DFT results

HSE06 gives Sc_Zn in zinc metagermanate ilmenite (1 in 8) (remark: doubtful: it includes the strain energy of another functional's geometry) an energy of substitution of -2.87 eV. sX-LDA predicts that the LuScO2(11-20) surface [R-3m] (8.6 Å film) has a calculated energy band gap of 0.00 eV. r²SCAN+rVV10 predicts that Pt2Ag5 [C2/m] (remark: doubtful: it includes the strain energy of another functional's geometry) has a heat of formation of -0.01 eV per atom. PET-OMat-S (machine-learned potential) gives neutral Cs_i in cesium chlorostannate [P-3m1] (27-atom cell, from the pure elements) a formation energy of -1.30 eV. LDA predicts that Zr2NiS4 [Cm] has a calculated energy band gap of 0.00 eV. r²SCAN+SOC predicts that the Zr2RhAu6(010) surface [C2/m] (7.7 Å film) (remark: doubtful: it includes the strain energy of another functional's geometry) has a surface energy per unit area of 1.62 J/m². r²SCAN predicts that Al_Si (site 2 of 5) in Ge6Si5C [Pm] (1 in 10) has an electronic density of states near the Fermi level (within about 0.4 eV) of 0.140 states/eV per atom. r²SCAN+D3(BJ) gives the (10-11) surface of alpha-quartz GeO2 [P3121] (6.9 Å film) an ionization potential of 7.97 eV.